Computed values

Crystal & Symmetry & Case & Method & Remark & ΔE$_f$ [eV] \\
\hline
Pb3SnTi2O9 & P1 & neutral Pb vacancy (3-fold site), 45-atom cell, from the pure elements & r2SCAN & - & 4.50 \\
zinc-blende ScN & F-43m & neutral N vacancy, 32-atom cell, N-rich & PET-OMat-S (machine-learned potential) & - & 3.53 \\
Al2PSb & P-4m2 & neutral P vacancy, 32-atom cell, from the pure elements & LAK & doubtful: it includes the strain energy of another functional's geometry & 4.45 \\
ordered Ge$_{1.5}$Si$_{1.5}$N$_4$ & No. 174 & $\mathrm{v_{N}}^{0}$ (next to 1 Ge and 2 Si), relative to the pure elements, supercell of 28 atoms & LDA & doubtful: it includes the strain energy of another functional's geometry & 5.24 \\
K$_2$PdCl$_4$ & No. 123 & $\mathrm{v_{Cl}}^{0}$, relative to the pure elements, supercell of 28 atoms & PBEsol & - & 2.51 \\
Ga3AlAs4 & P3m1 & neutral As vacancy (site 4 of 4), 32-atom cell, from the pure elements & rev-vdW-DF2 & doubtful: it includes the strain energy of another functional's geometry & 2.72 \\
ordered Al$_{0.5}$Ga$_{1.5}$NP & No. 156 & $\mathrm{v_{P}}^{0}$ (next to 3 Al and 1 Ga), 32-atom supercell at +2.4% equibiaxial strain parallel to (0001), pure elements as reservoirs & PBEsol & - & 2.54 \\
YScGaN3 & P3m1 & neutral N vacancy (next to 3 Ga and 3 Y), under -3% of biaxial strain in the (0001) plane, 24-atom cell, from the pure elements & PBE & - & 2.18 \\
NbWAlC & No. 186 & $\mathrm{Al_{W}}^{0}$, relative to the pure elements, supercell of 32 atoms & PBE & doubtful: it includes the strain energy of another functional's geometry & 0.75 \\
cubic perovskite BaMoO3 & Pm-3m & neutral O vacancy, 40-atom cell, from the pure elements & PBEsol & doubtful: the cell's symmetry or starting geometry may have kept it from a lower structure & 5.88 \\
CdZn6O7 & C2/m & neutral Zn vacancy (site 2 of 3), 42-atom cell, from the pure elements & r2SCAN & doubtful: it includes the strain energy of another functional's geometry & 4.63 \\
InGa3N4 & P3m1 & neutral N vacancy (site 1 of 4), 32-atom cell, from the pure elements & PBEsol & - & 1.40 \\